Simulation summary

double S vacancy on adjacent sites, one on each face of the sheet, in unsupported monolayer 1T-SnS₂ by dielectric-dependent range-separated hybrid r2SCAN (remark: a charge is only barely stable) → highest stable charge 2 e, lowest stable charge -2 e
cubic boron nitride, Mo on the B site (MoB) by r2SCAN with HSE06 band edges → highest stable charge 2 e, lowest stable charge -1 e
2H-MoSe2 (space group P63/mmc), P on Mo's site by HSE06 (remark: a charge may not be stable; this method missed its lab check) → highest stable charge 1 e, lowest stable charge -1 e
rhombohedral barium titanate, H at an interstitial site (Hᵢ) by HSE06 (remark: a lower state may be missing; a further charge may be stable; not checked against measurements) → highest stable charge 1 e, lowest stable charge 0.00 e
zinc-blende GeSi, Pd on the Si site (PdSi) by HSE06 (remark: a further charge may be stable) → highest stable charge 0.00 e, lowest stable charge -1 e
disilicon dinitride oxide (space group #36), Mo on the Si site (MoSi) by r2SCAN with HSE06 band edges → highest stable charge 2 e, lowest stable charge -3 e
β-silicon nitride (space group #176), Pt on the Si site (PtSi) by r2SCAN with HSE06 band edges (remark: a charge may not be stable; the carriers may be the host's own) → highest stable charge 2 e
HZO (space group #65), Zn at an interstitial site (Znᵢ) by HSE06 (remark: a lower state may be missing; a further charge may be stable; this method missed its lab check) → highest stable charge 2 e, lowest stable charge 0.00 e
GaAl7N8 (space group Cm), Zn on Al's site, an ordered alloy, on the 2a site with 4 N neighbours at a mean 1.90 Å by DD-RSH-CAM (remark: a lower state may be missing; a further charge may be stable; this method missed its lab check) → highest stable charge 1 e, lowest stable charge -1 e
zinc-blende GaP (space group F-43m), Ge on Ga's site by DD-RSH-CAM (remark: a lower state may be missing; a further charge may be stable; this method missed its lab check) → highest stable charge 1 e
3C-silicon carbide, Rh on the Si site (RhSi) by DD-RSH-CAM (remark: a lower state may be missing; a further charge may be stable) → highest stable charge 1 e, lowest stable charge -1 e
monoclinic gallium oxide, Cr at an interstitial site (Crᵢ) by DD-RSH-CAM (remark: a lower state may be missing; a further charge may be stable; the carriers may be the host's own; a charge may not be stable; this method missed its lab check) → highest stable charge 5 e